DFT results

amorphous InGaZnO$_{4}$ bearing 6.9 OH groups per square nanometer, Si atom (bonded to H and 3 Cl, and to O of the surface) of intact adsorbed SiHCl3, at a coverage of 0.86/nm² / PBEsol ΔSCF on r²SCAN+rVV10 geometries (remark: not checked against measurements; one small patch, and a learned potential made the glass; the surface is metastable, as it has a lower form; at best metastable, as a reacted form is lower; a bond of the surface opens) / Si 2p3/2 core-level shift relative to Si bonded to H and 3 Cl in gas-phase SiHCl$_{3}$: -2.35 eV
bare (0001)-oriented ruthenium surface, Si atom (in H3NSi3; bonded to H and N, and to 3 Ru of the surface) of reacted trisilylamine (split into H6NSi3 (on Ru) and 3 × H (on Ru)), at a coverage of 0.99/nm² / r²SCAN ΔSCF on r²SCAN+rVV10 geometries (remark: not checked against measurements; other products may be lower) / Si 2p3/2 binding energy plus the adsorbate-free surface's work function, minus the 2p3/2 binding energy of Si bonded to 3 H and N in gaseous SiH$_{3}$(NSi$_{2}$H$_{6}$): -2.12 eV / initial-state part of the Si 2p3/2 shift (relative to Si bonded to 3 H and N in gaseous SiH3(NSi2H6), after adding the adsorbate-free surface's work function): 1.09 eV / final-state (screening) part of the Si 2p3/2 shift (relative to Si bonded to 3 H and N in gaseous SiH3(NSi2H6), after adding the adsorbate-free surface's work function): -3.21 eV
amorphous SiO$_{2}$ bearing 4.1 OH groups per square nanometer, Si atom (in C7H9O2Si; bonded to 2 O and C, and to O of the surface) of the adsorbed product of the step O-SiPh(OMe)2* + H2O → O-SiPh(OH)(OMe)* + MeOH (earlier: SiPh(OMe)3 binds at O-H and loses OMe as MeOH), at a coverage of 0.69/nm² / PBEsol ΔSCF on r²SCAN+rVV10 geometries (remark: not checked against measurements; one small patch, and a learned potential made the glass; the surface is metastable, as it has a lower form; the product may have lower forms) / core-level Si 2p3/2 binding-energy shift (relative to Si bonded to 3 O and C in gaseous SiPh(OMe)3): 0.82 eV
surface-hydroxylated (0001) α-Al$_{2}$O$_{3}$ (areal density of bridging OH = 15.3 nm⁻²), Si atom (bonded to 2 H, and to O of the surface) of intact adsorbed SiH2, at a coverage of 0.73/nm² / r²SCAN ΔSCF on r²SCAN+rVV10 geometries (remark: not checked against measurements) / Si 2p3/2 BE shift from Si with 2 bonded H neighbors in SiH$_{2}$ vapor: -4.15 eV / initial-state Si 2p3/2 chemical shift referenced to Si bonded to 2 H atoms in the free SiH$_{2}$ molecule: -2.15 eV / final-state component ΔE$_{final}$ of the Si 2p3/2 shift from Si bonded to 2 H in SiH$_{2}$ gas: -2.00 eV